Simulation summary

compound & space group & case & functional & remark & ΔH$_{f}$ [eV atom⁻¹] \\
\hline
strontium platinum carbide (SrPt$_{3}$C) & #99 & - & vdW-DF3-opt1 & doubtful: it includes the strain energy of another functional's geometry & -0.26 \\
V$_{2}$LaSi$_{2}$C & #123 & - & GGA-PBEsol & - & -0.67 \\
Hf4Os2Al3In3 & P-6m2 & 1 + 1 superlattice & r2SCAN+SOC & - & -0.33 \\
Zn$_{5}$CdSe$_{3}$S$_{3}$ & #146 & superlattice period 2 + 2 & r²SCAN & - & -0.87 \\
ordered Hf$_{0.5}$Zr$_{0.5}$CuSn$_{2}$ & #99 & - & PET-OMat-S (machine-learned potential) & - & -0.27 \\
Ag$_{4}$Au$_{2}$InSn intermetallic & #156 & superlattice period 1 + 1 & GGA-PBEsol & - & 0.02 \\
FePdNi$_{2}$ intermetallic & #123 & - & MS1 & - & -0.12 \\
ordered Ta$_{0.25}$Nb$_{0.75}$Ni & #107 & - & GGA-PBEsol & - & -0.18 \\
V2IrRh & Cmmm & 1 + 1 superlattice & vdW-DF-cx & doubtful: it includes the strain energy of another functional's geometry & -0.47 \\
Ag$_{6}$InSn intermetallic & #65 & superlattice period 1 + 1 & GGA-PBEsol & - & -0.05 \\
BiFe$_{2}$Sr$_{2}$AsN & #8 & superlattice period 1 + 1 & HSE & not the ground state; doubtful: it includes the strain energy of another functional's geometry & -0.04 \\
Cs3Rb3TeSe5 & P31m & 1 + 1 superlattice & WC & doubtful: it includes the strain energy of another functional's geometry & -1.05 \\
tin telluride (SnTe$_{2}$) & #186 & - & MACE-MPA-0 (machine-learned potential) & - & -0.14 \\
HfZrB4 & P6/mmm & 2 + 2 superlattice & RPA@r2SCAN & - & -1.04 \\
Mg4RhNi2Ag & R-3m & - & BLYP & doubtful: it includes the strain energy of another functional's geometry & -0.32 \\
Zr$_{8}$FeNiCo$_{2}$ intermetallic & #89 & superlattice period 1 + 1 & MACE-MPA-0 (machine-learned potential) & - & -0.25 \\
Sr2Al2Sn3 & C2/m & - & r²SCAN & - & -0.36 \\
GdYIn$_{2}$Al$_{4}$ intermetallic & #123 & superlattice period 2 + 2 & HSE & - & -0.43 \\
Mo$_{3}$Mg intermetallic & #223 & - & r2SCAN+D3(BJ)-ATM+SOC & - & 0.28 \\
calcium tin oxide (Ca$_{6}$Sn$_{2}$O) & #164 & - & SOGGA & - & -1.11 \\
MgZn3Hg2TeSSe4 & Cm & 2 + 2 superlattice & PET-OMAD-S (machine-learned potential) & - & -0.55 \\
niobium tungsten sulfide (NbWS$_{4}$) & #166 & superlattice period 1 + 1 & rev-vdW-DF2 & - & -0.92 \\
AlGaTeSSe & Pc & 2 + 2 superlattice & r²SCAN & - & -0.76 \\
TiCu$_{4}$GeSe$_{3}$S$_{3}$ & #8 & superlattice period 1 + 1 & optPBE-vdW & doubtful: it includes the strain energy of another functional's geometry & -0.52 \\